First-principles data

## Sc₄Te₅Se (C2/m, No. 12), (100) slab
r2SCAN+rVV10 results
surface energy per unit area: 0.40 J m⁻²

## barium zirconium rhenium fluoride (Ba₂Zr₃ReF₂₀) (P1, No. 1)
r2SCAN meta-GGA results
remark: the magnetic order is undecided
net magnetization: 0.12 μ_B/atom

## Dy-Co-In compound Dy₂Co₂In (Cmmm, No. 65)
r2SCAN meta-GGA results
crystal density: 8.92 g cm⁻³
ΔE vs. competing phases: -14 meV atom⁻¹
Fermi-level density of states: 0.56 per eV per atom

## barium thorium sulfide (Ba₂ThS₄) (Pbam, No. 55)
HSE06 hybrid DFT results
theoretical min. direct gap: 3.42 eV
theoretical electronic band gap E_g with SOC included: 3.37 eV